Computed values

the lanthanum copper gold arsenide La4CuAu2As8 (space group Cm) was studied in DFT (r2SCAN), where its total magnetic moment per atom equals 0.0 μ_B/atom.
Within DFT (r2SCAN), the potassium tantalum niobium sulfide KTa10Nb4S4 (space group P4/mmm) is found to have a total magnetic moment per atom of 0.0 μ_B/atom.